Simulation summary

Sc$_6$FeAs$_2$ (P$\bar{6}$2m) / r²SCAN / average volume per atom: 20.0 Å³ per atom
Y$_5$Zn$_2$Bi (I4/mcm) / r²SCAN / average volume per atom: 26.9 Å³ per atom
HgAsBr (P2$_1$/m) / r2SCAN+rVV10 / average volume per atom: 30.0 Å³ per atom
Sc$_2$IrZn (P4/mmm) / r²SCAN / average volume per atom: 17.5 Å³ per atom
C$_{14}$H$_8$N$_2$O$_8$ (Aea2) / r2SCAN+rVV10 / average volume per atom: 9.8 Å³ per atom
Sr$_2$YIn$_3$ (Cmmm) / r²SCAN / average volume per atom: 30.8 Å³ per atom
BaAu$_{11}$Ge (C2/m) / r²SCAN / average volume per atom: 19.8 Å³ per atom
Ca$_2$AuZn$_2$P$_3$ (P6$_3$/mmc) / r²SCAN / average volume per atom: 19.9 Å³ per atom
NbPd$_2$Au (Pm) / r²SCAN / average volume per atom: 15.9 Å³ per atom
La$_2$NiCu$_3$Ge$_4$ (P$\bar{4}$m2) / r²SCAN / average volume per atom: 17.9 Å³ per atom
LiFe$_3$Cl$_9$ (Cc) / r2SCAN+U+rVV10 / average volume per atom: 27.6 Å³ per atom
Cs$_3$U$_2$O$_6$(PO$_4$) (C2/c) / r²SCAN / average volume per atom: 19.8 Å³ per atom
Mg$_2$Pd$_3$As$_2$ (C2/m) / r²SCAN / average volume per atom: 16.9 Å³ per atom
LiCdIn$_2$Cl$_5$ (Cmc2$_1$) / r2SCAN+rVV10 / average volume per atom: 25.6 Å³ per atom
CaScAl$_2$ (P4/mmm) / r²SCAN / average volume per atom: 22.1 Å³ per atom
RuAgSn$_4$ (I4/mcm) / r²SCAN / average volume per atom: 21.4 Å³ per atom
ordered Ba$_{0.5}$Ca$_{0.5}$ZnGa (P$\bar{3}$m1) / r²SCAN / average volume per atom: 24.2 Å³ per atom
KPu$_2$Cl$_6$ (P$\bar{3}$1m) / r2SCAN+U / average volume per atom: 33.9 Å³ per atom
TlCaO$_2$Br (P2$_1$/m) / r²SCAN / average volume per atom: 22.4 Å³ per atom
K$_2$RuBr$_2$Cl$_4$ (Fmmm) / r2SCAN+rVV10 / average volume per atom: 26.6 Å³ per atom
La$_2$Mg$_5$Ag$_3$ (Cmc2$_1$) / r²SCAN / average volume per atom: 24.1 Å³ per atom
CaMg11Zn (C2/m) / r²SCAN / average volume per atom: 23.2 Å³ per atom
NiPt$_6$Zn$_5$ (Immm) / r²SCAN / average volume per atom: 14.0 Å³ per atom
TbSb$_2$O$_4$Cl (P4/mmm) / r²SCAN / average volume per atom: 15.7 Å³ per atom